Calculated properties

According to r²SCAN, neutral Pt_Sn in tetragonal SnPtRuSc (I-4m2, no. 119) (32-atom cell, from the pure elements) has a formation energy E_f of 0.7 eV. According to r2SCAN+rVV10, a neutral W-on-Nb antisite in NbWGeSi3 (P4mm) (24-atom cell, from the pure elements) (remark: doubtful: it includes the strain energy of another functional's geometry) has a formation energy E_f of 0.7 eV. At the HSE06 level, neutral Zr_i in trigonal ZrSrTeO6 (P312, no. 149) (27-atom cell, from the pure elements) (remark: doubtful: it includes the strain energy of another functional's geometry) shows a formation energy E_f of -3.5 eV. According to optPBE-vdW, neutral Nb_Zr (site 3 of 3) in monoclinic MoNbZr6C8 (C2/m, no. 12) (48-atom cell, from the pure elements) (remark: doubtful: it includes the strain energy of another functional's geometry) has a formation energy E_f of 0.7 eV. According to PBEsol, a neutral Cl interstitial in RbLiCl2 (P4/nmm) (32-atom cell, from the pure elements) has a formation energy E_f of 1.1 eV. According to BEEF-vdW, a neutral Si vacancy in YbRu2Si2 (I4/mmm) (25-atom cell, from the pure elements) has a formation energy E_f of 4.3 eV. According to r²SCAN, neutral Cd_i in trigonal Zn4Cd2SeTe5 (P3m1, no. 156) (36-atom cell, from the pure elements) (remark: doubtful: it includes the strain energy of another functional's geometry) has a formation energy E_f of 2.5 eV. At the PET-OMat-S (machine-learned potential) level, neutral Co_Mn in cubic CoMn2Mo (Fm-3m, no. 225) (32-atom cell, from the pure elements) shows a formation energy E_f of 0.5 eV. According to r2SCAN+rVV10+SOC, neutral Si_Ge in monoclinic ordered CoNiGe0.5Si1.5 (Pm, no. 6) (32-atom cell, from the pure elements) (remark: doubtful: it includes the strain energy of another functional's geometry) has a formation energy E_f of -0.5 eV. According to r2SCAN+rVV10, neutral V_Sr (6-fold site) in monoclinic Cu3MgSr3 (P2_1/m, no. 11) (28-atom cell, from the pure elements) has a formation energy E_f of 1.8 eV. At the HSE06 level, neutral V_Ba (site 1 of 2) in trigonal Ti2ScBa3O9 (P-3m1, no. 164) (30-atom cell, from the pure elements) (remark: doubtful: it includes the strain energy of another functional's geometry) shows a formation energy E_f of 8.6 eV. At the SCAN+rVV10 level, neutral V_N (site 1 of 8) in monoclinic ordered In0.75Ga0.125Al0.125N (Pm, no. 6) (32-atom cell, from the pure elements) (remark: doubtful: it includes the strain energy of another functional's geometry) shows a formation energy E_f of 2.6 eV.